DFT results

the gas-phase reaction BiF → Bi + F was studied in PBE0-D3(BJ) (remark: spin-orbit coupling is treated only roughly), where its interatomic distance from bismuth to the fluorine atom of the leaving ligand in the reactant equals 2.021 Å, its overall Wiberg-Mayer bond order between the leaving ligand and the rest of the complex equals 0.70, its relaxed bond stiffness (inverse compliance) of the bond being cleaved equals 317 N/m, its Q_Bader(L), L = leaving ligand, reactant geometry equals -0.69 e and its electronic dissociation energy to frozen fragments equals 376 kJ mol⁻¹.